* Si44N62H26 model of a-SiN:H with 20% hydrogen content, one H2 molecule, static, min.-energy site, 1 cell, d(center–nearest atom) = 2.17 Å in pristine glass, min. contact d(H···H) = 2.12 Å: r2SCAN+rVV10 (remark: the glass is a bond-switching model) highest harmonic vibrational wavenumber of the guest in the rigid glass 4300 1/cm, 2nd highest harmonic vibrational wavenumber of the guest in the rigid glass 480 1/cm, 3rd highest harmonic frequency of the guest (host atoms fixed) 460 1/cm, rigid-host harmonic frequency ω of guest mode 4 (in descending order of frequency) 320 1/cm, rigid-host harmonic frequency ω of guest mode 5 (in descending order of frequency) 220 1/cm, rigid-host harmonic frequency ω of guest mode 6 (in descending order of frequency) 210 1/cm
* low-density amorphous SiO2, one CH4 molecule, at rest in the lowest-energy site of one cell, centered 3.5 Å from the nearest atom of the pristine glass, shortest contact H–O 2.76 Å: r2SCAN+rVV10 (remark: the glass is a bond-switching model) highest harmonic vibrational wavenumber of the guest in the rigid glass 3140 1/cm, 2nd highest harmonic vibrational wavenumber of the guest in the rigid glass 3130 1/cm, 3rd highest harmonic frequency of the guest (host atoms fixed) 3120 1/cm, rigid-host harmonic frequency ω of guest mode 4 (in descending order of frequency) 3010 1/cm, rigid-host harmonic frequency ω of guest mode 5 (in descending order of frequency) 1540 1/cm, rigid-host harmonic frequency ω of guest mode 6 (in descending order of frequency) 1540 1/cm
* amorphous HfSiO4, one H2 molecule, at one cell's bottleneck, in a ring of 3 Hf, 4 Si and 7 O atoms, centred 1.95 Å from the nearest atom of the undisturbed glass, closest contact H to O 2.09 Å, at the transition state: r2SCAN+rVV10 (remark: a learned potential made the glass) highest harmonic vibrational wavenumber of the guest in the rigid glass 4470 1/cm, 2nd highest harmonic vibrational wavenumber of the guest in the rigid glass 870 1/cm, 3rd highest harmonic frequency of the guest (host atoms fixed) 540 1/cm, rigid-host harmonic frequency ω of guest mode 4 (in descending order of frequency) 420 1/cm, rigid-host harmonic frequency ω of guest mode 5 (in descending order of frequency) 300 1/cm
* porous carbon-doped oxide (SiCOH) with a methyl-to-silicon ratio of 2:3 (Si27C18O45H54 supercell), one CO2 molecule, at rest in the lowest-energy site of one cell, centered 2.99 Å from the nearest atom of the pristine glass, shortest contact O–H 2.53 Å: r2SCAN+rVV10 (remark: the glass is a bond-switching model) rigid-host harmonic frequency ω of guest mode 7 (in descending order of frequency) 60 1/cm, rigid-host harmonic frequency ω of guest mode 8 (in descending order of frequency) 60 1/cm, rigid-host harmonic frequency ω of guest mode 9 (in descending order of frequency) 40 1/cm
* Si28B6P4O75 glass (a borophosphosilicate with Si, B and P in the atomic proportions 14:3:2), one N2 molecule, at rest in the lowest-energy site of one cell, centered 3.06 Å from the nearest atom of the pristine glass, shortest contact N–O 3.03 Å: r2SCAN+rVV10 (remark: the glass is a bond-switching model) highest harmonic vibrational wavenumber of the guest in the rigid glass 2490 1/cm, 2nd highest harmonic vibrational wavenumber of the guest in the rigid glass 140 1/cm, 3rd highest harmonic frequency of the guest (host atoms fixed) 140 1/cm, rigid-host harmonic frequency ω of guest mode 4 (in descending order of frequency) 90 1/cm, rigid-host harmonic frequency ω of guest mode 5 (in descending order of frequency) 70 1/cm, rigid-host harmonic frequency ω of guest mode 6 (in descending order of frequency) 50 1/cm
* amorphous Si-O-C network in which 9% of the atoms are C and none are H (model stoichiometry Si42C10O64), one Ne atom, at rest in the lowest-energy site of one cell, centered 2.92 Å from the nearest atom of the pristine glass, shortest contact Ne–O 2.93 Å: r2SCAN+rVV10 (remark: the glass is a bond-switching model) highest harmonic vibrational wavenumber of the guest in the rigid glass 90 1/cm, 2nd highest harmonic vibrational wavenumber of the guest in the rigid glass 60 1/cm, 3rd highest harmonic frequency of the guest (host atoms fixed) 40 1/cm
* amorphous silicon oxyfluoride (SiOF) whose F atomic fraction is 7% (represented by Si36F8O68), one triplet O2 molecule, transition state at a single cell's bottleneck: centre to nearest atom of the empty glass 2.51 Å, shortest guest–glass separation O···F 2.64 Å: r2SCAN+rVV10 (remark: the glass is a bond-switching model; the search can miss sites where the gas takes an electron or reacts) highest harmonic vibrational wavenumber of the guest in the rigid glass 1630 1/cm, 2nd highest harmonic vibrational wavenumber of the guest in the rigid glass 190 1/cm, 3rd highest harmonic frequency of the guest (host atoms fixed) 180 1/cm, rigid-host harmonic frequency ω of guest mode 4 (in descending order of frequency) 130 1/cm, rigid-host harmonic frequency ω of guest mode 5 (in descending order of frequency) 120 1/cm
* amorphous SiO2 (OH/Si = 1/6, modeled as Si36O75H6), one CH4 molecule, at rest in the lowest-energy site of one cell, centered 3 Å from the nearest atom of the pristine glass, shortest contact H–O 2.53 Å: r2SCAN+rVV10 (remark: the glass is a bond-switching model) rigid-host harmonic frequency ω of guest mode 13 (in descending order of frequency) 150 1/cm, rigid-host harmonic frequency ω of guest mode 14 (in descending order of frequency) 100 1/cm, rigid-host harmonic frequency ω of guest mode 15 (in descending order of frequency) 100 1/cm